First-principles data

Task: estimate the r²SCAN+rVV10 result for CsMnInTe3 (No. 15).
Answer: E_f -0.8 eV/atom

Q: What does r2SCAN give for Mo8Cr (No. 139)?
A: The E_f is 0.1 eV/atom.